First-principles data

Crystal; Case; Method; Quadrupolar coupling constant C_Q for nitrogen-14 [MHz]; ∫(ρ↑ − ρ↓) dV over the atom's Voronoi cell [electrons]
AlN; calcium replacing aluminum adjacent to oxygen replacing nitrogen, charge +1, spin 1/2, about C1 symmetry, nucleus: N with 4 Al at 1.85 to 1.91 Å, 2.81 Å from the atom with the most spin; r²SCAN on HSE06 geometries; -0.14; 0.061